compound; symmetry; system; functional; remark; result
WMn2Ge; P4/mmm, no. 123; -; WC; -; "D(E) averaged from about 0.2 eV below to about 0.2 eV above EF 0.451 states/eV per atom; Fermi-surface average of vF 3.442 10⁵ m/s"
TiMoNiAl5; Pmm2, no. 25; -; r²SCAN-L; -; D(E) averaged from about 0.2 eV below to about 0.2 eV above EF 0.577 states/eV per atom
TaRh3Co3Al; Amm2; +0.75% shear strain between [001] and [010]; r²SCAN; -; "D(E) averaged from about 0.2 eV below to about 0.2 eV above EF 0.804 states/eV per atom; strain energy 0.255 meV/atom; shearing stress 0.847 GPa"
U2Cu2In; P4/mbm, no. 127; -; HSE; not the ground state; "D(E) averaged from about 0.2 eV below to about 0.2 eV above EF 0.377 states/eV per atom; spin polarization near the Fermi level 43.92 %; maximum spin magnetic moment on a single atom 2.536 μ_B"
WTa2S4Se2; P3m1; -; r²SCAN; -; D(E) averaged from about 0.2 eV below to about 0.2 eV above EF 0.567 states/eV per atom
Fe2CuCo2NiGa2; P-4m2, no. 115; -; GGA-PBEsol; -; "D(E) averaged from about 0.2 eV below to about 0.2 eV above EF 0.722 states/eV per atom; spin polarization near the Fermi level -46.22 %; Voigt–Reuss–Hill shear modulus 66.07 GPa; isotropic Young's modulus in the Voigt–Reuss–Hill (VRH) scheme 177.5 GPa; C11 250.7 GPa; C12 125.3 GPa"
HoFe3Cu2; P6/mmm, no. 191; -; PBEsol+U; -; "D(E) averaged from about 0.2 eV below to about 0.2 eV above EF 1.007 states/eV per atom; spin polarization near the Fermi level -41.03 %; maximum spin magnetic moment on a single atom 3.830 μ_B"
Cd4ZnGaN2; P-6m2, no. 187; -; vdW-DF-cx; -; D(E) averaged from about 0.2 eV below to about 0.2 eV above EF 0.394 states/eV per atom